Computed values

| Crystal | Symmetry | Case | Functional | A(¹³C) principal value (smallest in magnitude) [MHz] | Principal ¹³C hyperfine coupling constant of intermediate magnitude [MHz] | Largest-magnitude principal component of the carbon-13 HFC tensor [MHz] | Core-polarization correction to the ¹³C Fermi-contact hyperfine coupling [MHz] |
|---|---|---|---|---|---|---|---|
| C | Fd-3m | O on C's site next to Sn on C's site, charge +1, spin 1/2, about Cs symmetry, nucleus: C with 3 C at 1.49 to 1.51 Å, with the most spin | HSE06 | 54.3 | 55.1 | 274 | -87.5 |
| 4H-SiC | P63mc | Si on C's site next to Si on C's site, 4H polytype, charge +1, spin 1/2, on the hexagonal site of C and the hexagonal site of C, about Cs symmetry, nucleus: C with 4 Si at 1.81 to 1.91 Å, 3.23 Å from the atom with the most spin | HSE06 | -1.43 | -2.07 | 5.29 | -2.13 |